Hf2CoIr2NiAl2 [P-4m2]; PET-OMat-S (machine-learned potential); softest optical mode frequency at q = 0 (negative if unstable): 80.03 cm-1
tetragonal B$_2$La$_2$N$_2$NiRh [P-4m2]; HSE06; softest optical mode frequency at q = 0 (negative if unstable): 117.6 cm-1
Mo6SnSi [P4/mmm]; PET-OMAD-S (machine-learned potential); softest optical mode frequency at q = 0 (negative if unstable): -34.04 cm-1
monoclinic Ge$_5$Pb$_2$Sn$_7$ [Cm]; PET-MAD-S 1.6 (machine-learned potential); softest optical mode frequency at q = 0 (negative if unstable): 27.68 cm-1
tetragonal zirconium tungsten silicide Zr$_2$WSi$_2$ [P4/mbm]; MACE-MPA-0 (machine-learned potential); softest optical mode frequency at q = 0 (negative if unstable): 66.08 cm-1
monoclinic C$_{38}$H$_{22}$ [P2$_1$/c], at a pressure of 2 GPa; r²SCAN+D3(BJ); softest optical mode frequency at q = 0 (negative if unstable): 40.27 cm-1
rhombohedral lithium rhodium selenide LiRhSe$_2$ [R-3m]; LDA; softest optical mode frequency at q = 0 (negative if unstable): 165.3 cm-1
ZrAuF6 [Fm-3m]; PET-MAD-S 1.6 (machine-learned potential); softest optical mode frequency at q = 0 (negative if unstable): -58.31 cm-1
cubic magnesium beryllium selenide MgBe$_3$Se$_4$ [P-43m]; r2SCAN; softest optical mode frequency at q = 0 (negative if unstable): 115.9 cm-1
Lu3Rh2Pt [P4/mmm]; HSE06; softest optical mode frequency at q = 0 (negative if unstable): 54.12 cm-1
tetragonal scandium rhodium nickel boride ScRh$_2$NiB [P4/mmm]; PET-OMat-S (machine-learned potential); softest optical mode frequency at q = 0 (negative if unstable): 116.2 cm-1
orthorhombic zirconium vanadium carbide ZrV$_2$C$_2$ [Immm]; PET-MAD-S 1.6 (machine-learned potential); softest optical mode frequency at q = 0 (negative if unstable): 155.7 cm-1
monoclinic Ni-Pd-Ti compound NiPdTi$_2$ [Pm]; MACE-MPA-0 (machine-learned potential) (remark: doubtful); softest optical mode frequency at q = 0 (negative if unstable): 88.07 cm-1
YIrP [P-6m2]; PET-OMat-S (machine-learned potential); softest optical mode frequency at q = 0 (negative if unstable): 103.2 cm-1
rhombohedral Ni-Ag-Al compound Ni$_2$AgAl$_4$ [R-3m]; MACE-MPA-0 (machine-learned potential); softest optical mode frequency at q = 0 (negative if unstable): 76.74 cm-1
trigonal cobalt germanide CoGe$_4$ [P3$_1$21]; PBEsol; softest optical mode frequency at q = 0 (negative if unstable): 84.29 cm-1
Al6N5P [R3]; PBEsol; softest optical mode frequency at q = 0 (negative if unstable): 179.6 cm-1; relative permittivity ε$_r$ (electronic contribution, averaged over directions): 5.608; isotropically averaged refractive index n(λ → ∞): 2.368; birefringence (n$_e$ − n$_o$): 0.071
Ca2LaPt2PdPb3 [Amm2]; PBEsol; softest optical mode frequency at q = 0 (negative if unstable): 59.83 cm-1
cubic Li-Rh-Ga compound Li$_2$RhGa [F-43m], biaxially strained by +1.2% in the (001) plane; N12; softest optical mode frequency at q = 0 (negative if unstable): 192.3 cm-1
tetragonal Hf-Rh-Ga compound HfRh$_6$Ga [P4/mmm]; PET-OMat-S (machine-learned potential); softest optical mode frequency at q = 0 (negative if unstable): 100.9 cm-1
tetragonal Rh-Ni-Sn compound RhNi$_2$Sn [P4/mmm]; PET-OMat-S (machine-learned potential); softest optical mode frequency at q = 0 (negative if unstable): 103.0 cm-1
orthorhombic lithium cobalt carbide Li$_3$CoC$_4$ [Immm]; SevenNet-0 (machine-learned potential); softest optical mode frequency at q = 0 (negative if unstable): 167.5 cm-1
monoclinic silver nickel lead oxide Ag$_2$NiPbO$_4$ [P2/m]; CHGNet 0.3.0 (machine-learned potential) (remark: not the ground state); softest optical mode frequency at q = 0 (negative if unstable): 59.46 cm-1
cubic vanadium germanide V$_7$Ge [Pm-3]; PET-OMat-S (machine-learned potential); softest optical mode frequency at q = 0 (negative if unstable): 144.2 cm-1